1. Bi5Sb3Te3Se3 (Cm, #8): DFT-LDA energy of mixing from Bi8Te3Se3 and Sb8Te3Se3 in the C2/m structure 12.78 meV/atom